Simulation summary

| crystal | system | theory | remark | Zn 1s BE shift (initial state only) vs. mean Zn BE of the defect-free film [eV] | Zn 1s binding energy shift in the initial-state approximation, relative to the same atom without the defect [eV] |
|---|---|---|---|---|---|
| amorphous InGaZnO4 | Zn atom (neighbours O at 1.86, 1.87 and 1.92 Å; nearest metal Zn at 3.08 Å; 2.21 Å from the defect) at an O vacancy (charge +2; the missing O was bonded to 1 In, 1 Ga and 1 Zn; nearest metals In at 2.1 Å, Zn at 2.2 Å, Ga at 2.4 Å, Zn at 2.9 Å and Zn at 3.0 Å) | r2SCAN | not checked against measurements; a learned potential made the glass; without the cell's charged background, about 0.2 eV higher per unit of positive charge; with the core hole its sign may differ | 0.81 | 0.78 |